Calculations on the reaction C2H3O2* + H2O → AcOH + OH* at a full inhibitor layer of acetic acid (bound by AcOH + OH* → C2H3O2* + H2O; 4.1 per nm²) on a-TiO2 with a surface OH coverage of 4.1 per nm² (1.46 nm² surface unit cell, gas-phase pressure of 10 Pa) with transition-state theory on optB88-vdW//r2SCAN+rVV10 (remark: r2SCAN+rVV10 missed its lab check on layers' densities and losses; includes a rearrangement of the surface; one patch of a glass that a learned potential made; the loss may only thin the layer) yield a log10 of the net rate per site in s⁻¹, ignoring competing reactions (150 °C) of -0.2, a log10 of the net rate per site in s⁻¹, ignoring competing reactions (250 °C) of 1.0, a log10 of the net rate per site in s⁻¹, ignoring competing reactions (350 °C) of 1.9 and a log10 of the net rate per site in s⁻¹, ignoring competing reactions (450 °C) of 2.5.
Calculations on the gas-phase dissociative ionization e⁻ + MoCp2F2 → MoCpF2⁺ + Cp + 2 e⁻ with B2GP-PLYP-D3(BJ)//ωB97X-D3(BJ) (remark: not checked against measurements; a ground state's spin is unsure) yield a thermochemical threshold energy at 0 K of 9.94 eV.